First-principles data

Formula & Symmetry & Case & Theory & Result & measured \\
\hline
BaAgBi & P63/mmc & - & DFT (r2SCAN) & lowest optical-branch frequency at the BZ center (negative for an imaginary mode) 39.11 cm^-1 & - \\
CdCu4S4Se & R3m & - & DFT (PBEsol) & lowest optical-branch frequency at the BZ center (negative for an imaginary mode) 29.27 cm^-1 & - \\
RuRh2Pt & I-4m2 & +1.5% uniaxial strain along [001] & hybrid DFT (HSE06) & lowest optical-branch frequency at the BZ center (negative for an imaginary mode) 138.3 cm^-1 & - \\
Zr3SeTe5 & P3m1 & +0.8% biaxial strain in the (0001) plane & rVV10 & lowest optical-branch frequency at the BZ center (negative for an imaginary mode) 20.63 cm^-1 & - \\
YNi2Zn & P63/mmc & - & SevenNet-0 (machine-learned potential) & lowest optical-branch frequency at the BZ center (negative for an imaginary mode) 74.40 cm^-1 & - \\
SrO2 & Cmcm & +1% biaxial strain in the (001) plane & DFT (r2SCAN) & lowest optical-branch frequency at the BZ center (negative for an imaginary mode) 97.88 cm^-1; average ε∞ 2.641; polarization-averaged long-wavelength refractive index 1.625 & - \\
Co2GaGe2 & P-3m1 & - & DFT (r2SCAN) & lowest optical-branch frequency at the BZ center (negative for an imaginary mode) 137.7 cm^-1 & - \\
Rh2Zr3Cd & Fmmm & on the lattice of Rh2CdIn3 & DFT (PBEsol) & lowest optical-branch frequency at the BZ center (negative for an imaginary mode) -85.50 cm^-1 & - \\
AuAlS2 & P2/c & +2.25% uniaxial strain along [001] & DFT (PBEsol) & lowest optical-branch frequency at the BZ center (negative for an imaginary mode) 46.80 cm^-1 & - \\
ordered AlAs0.4Sb0.6 & R-3m & - & DFT (PBEsol) & lowest optical-branch frequency at the BZ center (negative for an imaginary mode) 48.11 cm^-1 & - \\
zincblende InP & - & +1% biaxial strain in the (110) plane & CHGNet 0.3.0 (machine-learned potential) & lowest optical-branch frequency at the BZ center (negative for an imaginary mode) 188.8 cm^-1 & - \\
Ti4Co7Ni & P2/m & at 5 GPa & EAM (force field) & lowest optical-branch frequency at the BZ center (negative for an imaginary mode) 68.53 cm^-1 & - \\
Cr2S3Se & P3m1 & at 4 GPa & LDA+U & lowest optical-branch frequency at the BZ center (negative for an imaginary mode) 45.88 cm^-1 & - \\
Na2AgP & Cmcm & - & DFT (r2SCAN) & lowest optical-branch frequency at the BZ center (negative for an imaginary mode) 68.21 cm^-1; average lattice thermal conductivity at 300 K 1.724 W/m·K; directionally averaged lattice thermal conductivity at 300 K without isotope scattering 1.726 W/m·K & - \\
LaTiAs & P4/nmm & - & PET-MAD-S 1.6 (machine-learned potential) & lowest optical-branch frequency at the BZ center (negative for an imaginary mode) 82.31 cm^-1 & - \\
KRhTe2 & R-3m & - & DFT (r2SCAN) & lowest optical-branch frequency at the BZ center (negative for an imaginary mode) 89.09 cm^-1 & - \\
TaRu5Si4 & P4/mmm & -0.75% biaxial strain in the (110) plane & DFT (r2SCAN) & lowest optical-branch frequency at the BZ center (negative for an imaginary mode) 26.63 cm^-1 & - \\
BeAg2SnTe4 & I-42m & - & DFT (r2SCAN) & lowest optical-branch frequency at the BZ center (negative for an imaginary mode) 37.89 cm^-1; average lattice thermal conductivity at 300 K 2.036 W/m·K; phonon thermal conductivity perpendicular to the c-axis at 300 K 2.239 W/m·K; directionally averaged lattice thermal conductivity at 300 K without isotope scattering 2.050 W/m·K & - \\
Nb4TaCN4 & P-6m2 & - & hybrid DFT (HSE06) & lowest optical-branch frequency at the BZ center (negative for an imaginary mode) 100.2 cm^-1 & - \\
SrSiO3 & P212121 & on the lattice of BaSiO3 & DFT (PBEsol) & lowest optical-branch frequency at the BZ center (negative for an imaginary mode) 50.78 cm^-1; average ε∞ 2.768; polarization-averaged long-wavelength refractive index 1.664 & unstrained SrSiO3 (monoclinic): refractive index = 1.599 (at 589 nm, smaller of two listed indices) \\
HfTe & I41md & - & DFT (r2SCAN) & lowest optical-branch frequency at the BZ center (negative for an imaginary mode) 92.84 cm^-1 & - \\
VNiGa & I4mm & - & MACE-MPA-0 (machine-learned potential) & lowest optical-branch frequency at the BZ center (negative for an imaginary mode) 157.2 cm^-1 & - \\
Au2InAg2Sb & P-4m2 & - & PET-OMAD-S (machine-learned potential) & lowest optical-branch frequency at the BZ center (negative for an imaginary mode) 41.70 cm^-1 & - \\
CsIrTe2 & R-3m & +1.5% uniaxial strain along [0001] & r2SCAN+D3(BJ)-ATM & lowest optical-branch frequency at the BZ center (negative for an imaginary mode) 49.26 cm^-1 & - \\